Computed values

Within r2SCAN, Ir2Ga5 (C2/c) is found to have an ε2^inter(0.5 eV) of 10, an ε2^inter(0.75 eV) of 14, an ε2^inter(1 eV) of 21, an ε2^inter(1.25 eV) of 20, an ε2^inter(1.5 eV) of 22 and an ε2^inter(2 eV) of 23. Within r2SCAN, Nb2V3Ge (R-3m) is found to have an ε2^inter(0.5 eV) of 122, an ε2^inter(0.75 eV) of 61, an ε2^inter(1 eV) of 34, an ε2^inter(1.25 eV) of 38, an ε2^inter(1.5 eV) of 32 and an ε2^inter(2 eV) of 34. LaNiPdSb2 (P4/nmm) was studied in r2SCAN, where its ε2^inter(0.5 eV) equals 74, its ε2^inter(0.75 eV) equals 39, its ε2^inter(1 eV) equals 25, its ε2^inter(1.25 eV) equals 16, its ε2^inter(1.5 eV) equals 16 and its ε2^inter(2 eV) equals 15. NiRhSn2 (P-3m1) was studied in r2SCAN, where its ε2^inter(0.5 eV) equals 21, its ε2^inter(0.75 eV) equals 23, its ε2^inter(1 eV) equals 27, its ε2^inter(1.25 eV) equals 22, its ε2^inter(1.5 eV) equals 18 and its ε2^inter(2 eV) equals 9.6. Ca2Zn5Si3 (P4mm) was studied in r2SCAN, where its ε2^inter(0.5 eV) equals 11, its ε2^inter(0.75 eV) equals 10, its ε2^inter(1 eV) equals 20, its ε2^inter(1.25 eV) equals 19, its ε2^inter(1.5 eV) equals 17 and its ε2^inter(2 eV) equals 18. Within r2SCAN, Mg2CuAu9 (P4/mmm) is found to have an ε2^inter(3 eV) of 10 and an ε2^inter(5 eV) of 4.5. Within r2SCAN, Er4PdGa12 (Im-3m) is found to have an ε2^inter(3 eV) of 17 and an ε2^inter(5 eV) of 8.0. NbMoFe4 (F-43m) was studied in r2SCAN, where its ε2^inter(3 eV) equals 18 and its ε2^inter(5 eV) equals 10.